Calculated properties

| Compound | Symmetry | Case | Functional | Remark | Conduction-band effective mass [m₀] | experimental value |
|---|---|---|---|---|---|---|
| cubic perovskite calcium stannate | - | - | WC | - | 0.18 | - |
| LaYTa2O8 | No. 5 | - | PBE | - | 1.39 | - |
| Sc2AsPO8 | I-4m2 | +2% uniaxial strain along [100] | r2SCAN | doubtful | 0.89 | - |
| CdMg3O4 | P3m1 | - | PW91 | - | 0.30 | - |
| Mg2HfZrO6 | No. 123 | - | revPBE | - | 0.26 | - |
| Ga3AlPAs3 | Amm2 | -1.6% uniaxial strain along [010] | PBE | - | 0.06 | - |
| NaMgBO3 | No. 15 | under uniaxial strain of +0.5% in the [100] direction | GLLB-SC | - | 0.52 | - |
| ilmenite-type zinc metatitanate | - | - | LDA | doubtful | 3.28 | - |
| WMoO6 | No. 123 | - | PBE | doubtful: the gap is so narrow that the bands may be inverted | 0.22 | - |
| Ge2CO6 | No. 5 | - | PBE+rVV10L | - | 0.51 | - |
| BaNCSCl | No. 11 | - | PBEsol | doubtful | 1.41 | - |
| Cd2SSe | Pm | -0.5% uniaxial strain along [100] | PBE | - | 0.09 | - |
| SnGeO3 | No. 12 | ε_biax = +1.5% in the (001) plane, all other strains zero | rev-vdW-DF2 | - | 0.45 | - |
| alpha-quartz silica | - | under 3 GPa | PBEsol | - | 0.48 | SiO2 (amorphous): electron mass 0.5 m_e (film, tunnelling effective mass, thermally grown thin oxide, Fowler-Nordheim tunnelling) |
| MgSnO2 | No. 11 | under uniaxial strain of +1% in the [010] direction | LAK | - | 0.69 | - |
| Mo4SSe5Te2 | No. 156 | P3m1 configuration, 12% heteroatomic pairs | GLLB-SC | - | 0.63 | - |
| ScTaO4 | P21 | +1.5% biaxial strain in the (100) plane | PBEsol | - | 1.70 | - |
| Li5AuCl6 | C2/m | - | LDA | - | 0.90 | - |
| K2SeBr6 (potassium hexabromoselenate) | No. 225 | under uniaxial strain of +2% in the [111] direction | GLLB-SC | doubtful | 0.42 | - |
| MgCaAl4O8 | F-43m | - | LDA | - | 0.37 | - |
| LiGaC | No. 194 | - | MS2 | - | 0.26 | - |
| In4AlPAs4 | No. 8 | biaxially strained by -3% in the (010) plane | PBEsol | doubtful: the gap is so narrow that the bands may be inverted | 0.03 | - |
| Cs2PbSnBr6 | No. 83 | - | RPBE | - | 0.23 | - |
| KLiH2Se2 | No. 115 | - | r2SCAN | - | 0.41 | - |
| ZrTiO4 (zirconium titanate) | No. 7 | under uniaxial strain of -0.75% in the [100] direction | PBEsol | doubtful | 1.82 | - |
| GaAlAsSb | No. 160 | - | PBE+D3(BJ) | - | 0.08 | - |
| MgCdZn2O4 | R3m | -0.75% biaxial strain in the (0001) plane | PBE | - | 0.16 | - |
| GeSi4C7 | No. 174 | applied [11-20]–[1-100] shear of +1.5% | PBE+D3 | doubtful: the gap is so narrow that the bands may be inverted | 0.06 | - |
| Li2SrGeS4 | I-42m | +0.8% biaxial strain in the (001) plane | LDA | - | 0.41 | - |
| SbSCl (antimony sulfochloride) | No. 62 | - | r2SCAN+rVV10 | - | 0.66 | - |
| Mo2Se3Te | No. 156 | biaxially strained by -0.75% in the (0001) plane | PBE+D3(BJ) | - | 0.50 | - |
| TiSi3O8 | No. 12 | - | r2SCAN | doubtful | 2.54 | - |